Calculated properties

ωB97X-D3(BJ) gives the transition state of the gas-phase reaction CH3CH2SH + SiCl(OSiH3)3 → HCl + Si(OSiH3)3(SCH2CH3) (singlet path; second reactant: a molecular model of a chloride; surface modeled: silica) a magnitude of the imaginary frequency of 155 cm-1 and a total Hirshfeld charge on the first reactant's atoms of 0.42 e. ωB97X-D3(BJ) gives the gas-phase transition state leading from WF6 + SiCl(OSiH3)3 to WClF5 + SiF(OSiH3)3 (singlet path; second reactant: a molecular model of a chloride; surface modeled: silica) a magnitude of the imaginary frequency of 107 cm-1 and a total Hirshfeld charge on the first reactant's atoms of -0.01 e. ωB97X-V gives the transition state of the gas-phase ligand exchange RuCl4 + SiH3N(CH3)2 → Ru(N(CH3)2)Cl3 + SiH3Cl (S = 0 pathway) a magnitude of the imaginary frequency of 151 cm-1 and a total Hirshfeld charge on the first reactant's atoms of -0.14 e. ωB97X-D3(BJ) predicts that the transition state of the gas-phase ligand exchange Cu(dmap)2 + AlH3 → CuH(dmap) + AlH2(dmap) (doublet path; dmap: 1-dimethylamino-2-propoxide) has a magnitude of the imaginary frequency of 56 cm-1, a Cu-Al distance (additional bond between the two reactants) of 2.75 Å, a Cu-Al Mayer bond order (additional bond between the two reactants) of 0.21, a total Hirshfeld charge on the first reactant's atoms of 0.28 e and a net spin population on the first reactant's atoms of 0.97. ωB97X-D3(BJ) gives the transition state of the gas-phase protolysis MoO2Br2 + (CH3)2NNH2 → MoO2(CH3N(CH3)NH)Br + HBr (S = 0 pathway) a magnitude of the imaginary frequency of 67 cm-1 and a total Hirshfeld charge on the first reactant's atoms of -0.43 e. ωB97X-D3(BJ) predicts that the transition state of the gas-phase ligand exchange Zn(CH3)2 + Zn(C2H5)2 → Zn(C2H5)(CH3) + Zn(C2H5)(CH3) (S = 0 pathway) has a magnitude of the imaginary frequency of 44 cm-1 and a total Hirshfeld charge on the first reactant's atoms of -0.01 e. ωB97X-D3(BJ) gives the SiCl4 + H → SiCl3 + HCl abstraction transition state in the gas phase (on the S = 1/2 spin surface) a magnitude of the imaginary frequency of 641 cm-1, a Si-H distance (additional bond between the two reactants) of 3.78 Å, a Si-H Mayer bond order (additional bond between the two reactants) of 0.13, a total Hirshfeld charge on the first reactant's atoms of -0.05 e and a net spin population on the first reactant's atoms of 0.62. ωB97X-D3(BJ) predicts that the transition state for gas-phase ligand exchange between RhF6 and AlCl3 to give RhClF5 and AlCl2F (quartet path, step 1 of 2) has a magnitude of the imaginary frequency of 32 cm-1, a F-Al distance (shorter additional bond between the two reactants) of 1.78 Å, a F-Al Mayer bond order (shorter additional bond between the two reactants) of 0.69, a F-Al distance (longer additional bond between the two reactants) of 1.80 Å, a F-Al Mayer bond order (longer additional bond between the two reactants) of 0.67 and a total Hirshfeld charge on the first reactant's atoms of -0.52 e. ωB97X-D3(BJ) gives the gas-phase transition state leading from HF + Si(OH)(OSiH3)3 to H2O + SiF(OSiH3)3 (singlet path; second reactant: a molecular model of a lone silanol; surface modeled: silica) a magnitude of the imaginary frequency of 480 cm-1 and a total Hirshfeld charge on the first reactant's atoms of -0.04 e. ωB97X-D3(BJ) predicts that the gas-phase transition state leading from MoOF4 + SiH3OH to MoO(OSiH3)F3 + HF (singlet path; second reactant: a molecular model of a lone silanol, in its smallest model; surface modeled: silica) has a magnitude of the imaginary frequency of 696 cm-1 and a total Hirshfeld charge on the first reactant's atoms of -0.06 e. ωB97X-D3(BJ) gives the transition state for the gas-phase reaction of Al(CH3)3 with Si(OCH3)(OSiH3)3 to give Al(OSi(OSiH3)3)(CH3)2 and C2H6 (singlet path; second reactant: a molecular model of a methoxy group; surface modeled: silica) a magnitude of the imaginary frequency of 682 cm-1, a Al-C distance (additional bond between the two reactants) of 2.74 Å, a Al-C Mayer bond order (additional bond between the two reactants) of 0.15 and a total Hirshfeld charge on the first reactant's atoms of -0.11 e. ωB97X-D3(BJ) gives the TS for gas-phase protolytic ligand exchange between MoF6 and CH3CH(CH3)OH forming Mo(CH3CH(CH3)O)F5 with release of HF (S = 0 pathway) a magnitude of the imaginary frequency of 455 cm-1 and a total Hirshfeld charge on the first reactant's atoms of -0.10 e.